Calculated properties

Formula  Space group  System  Functional  Remark  Formation energy [eV/atom]
TaVIrCo<sub>2</sub>  Cmmm, no. 65  -  r²SCAN  -  -0.2
Zr2AuZn  P4/mmm  -  r²SCAN  -  -0.4
MoIr<sub>2</sub>Al  P4/mmm, no. 123  -  DFT-LDA  doubtful: it includes the strain energy of another functional's geometry  -0.6
Ta<sub>2</sub>CrFe<sub>2</sub>Ru  C2/m, no. 12  -  GGA-PBEsol  -  -0.2
BiSF  P63mc  -  N12  doubtful: it includes the strain energy of another functional's geometry  -1.3
Sr<sub>4</sub>NiS<sub>6</sub>  R-3c, no. 167  -  PET-OMat-S (machine-learned potential)  -  -1.5
Li10CuAgO8  C2/m  -  r²SCAN  -  -1.7
Sr<sub>2</sub>NiCu  P6<sub>3</sub>/mmc, no. 194  -  r²SCAN  -  0.0
BaSeS  Cmcm, no. 63  atomically thin sheet, 1-layer  rev-vdW-DF2  -  -1.4
PdPt<sub>3</sub>Ni<sub>4</sub>Ge<sub>2</sub>Ti<sub>2</sub>  I4mm, no. 107  -  r²SCAN  -  -0.4
NaSi<sub>6</sub>  Cmcm, no. 63  -  GGA-PBEsol  -  0.0
Ba4Pb2Bi5  P2/m  -  r²SCAN  -  -0.8
CsRb<sub>3</sub>Cd<sub>4</sub>O<sub>2</sub>Se<sub>4</sub>  P1, no. 1  -  GGA-PBEsol  -  -1.0
Y<sub>2</sub>CoIr<sub>2</sub>Rh  C2/m, no. 12  -  DFT-LDA  -  -0.7
BaPtPdIn<sub>2</sub>  P4/nmm, no. 129  -  r²SCAN  -  -0.8
Cs<sub>3</sub>KAc<sub>4</sub>Cl<sub>16</sub>  R-3m, no. 166  -  HSE  -  -2.4
Mg<sub>5</sub>SSe<sub>4</sub>  Imm2, no. 44  -  PET-MAD-S 1.6 (machine-learned potential)  -  -1.5
Ti<sub>5</sub>NbIr<sub>6</sub>  Immm, no. 71  -  HSE  doubtful: it includes the strain energy of another functional's geometry  -1.0
V<sub>2</sub>Cl<sub>3</sub>Br<sub>3</sub>  P-62m, no. 189  -  SCAN+rVV10  doubtful: it includes the strain energy of another functional's geometry  -1.5
Ga<sub>3</sub>BP<sub>4</sub>  Pmm2, no. 25  -  GGA-PBEsol  -  -0.3
Pb<sub>3</sub>CdSnTe<sub>5</sub>  Cm, no. 8  -  GGA-PBEsol  doubtful: it relaxed to a cell whose proportions differ from the given one's by over 8%  -0.3
ScAuGa  P6<sub>3</sub>/mmc, no. 194  -  r2SCAN+SOC  doubtful: it includes the strain energy of another functional's geometry  -0.8
FeAl<sub>6</sub>Ge<sub>2</sub>  P-62m, no. 189  -  GGA-PBEsol  -  -0.1
CuSn<sub>3</sub>O<sub>4</sub>  I4mm, no. 107  -  DFT-LDA  doubtful: it includes the strain energy of another functional's geometry  -1.2
CaNi<sub>2</sub>Pd<sub>2</sub>Ga<sub>6</sub>  Amm2, no. 38  -  r²SCAN  -  -0.5
Ti2Co3NiGe4  C222  -  GGA-PBEsol  -  -0.4
InAl<sub>5</sub>P<sub>3</sub>As<sub>3</sub>  P3m1, no. 156  -  PET-OMAD-S (machine-learned potential)  -  -0.3
NbWO<sub>4</sub>  I4<sub>1</sub>md, no. 109  -  HSE  doubtful: it includes the strain energy of another functional's geometry  -2.2
Ti<sub>4</sub>SnBiN<sub>2</sub>  P-6m2, no. 187  -  DFT-LDA  doubtful: it includes the strain energy of another functional's geometry  -1.2
Li<sub>2</sub>In<sub>4</sub>Bi<sub>2</sub>Se<sub>3</sub>S  C2, no. 5  -  BEEF-vdW  doubtful: it includes the strain energy of another functional's geometry  -0.5
Cs<sub>2</sub>GeF<sub>2</sub>BrCl<sub>3</sub>  Fmm2, no. 42  -  GGA-PBEsol  -  -1.9
Hf<sub>3</sub>ZrTiSe<sub>10</sub>  Cm, no. 8  -  MACE-MPA-0 (machine-learned potential)  doubtful: it includes the strain energy of another functional's geometry  -1.3